Computed values

formula; space group; functional; remark; result
ZnInPO4; Pna21; r2SCAN+rVV10; without LO-TO splitting; maximum zone-center phonon frequency (no LO-TO splitting) 1099 cm^-1
NiP8; C2/m; r2SCAN+rVV10; -; formation energy from the elements -0.11 eV/atom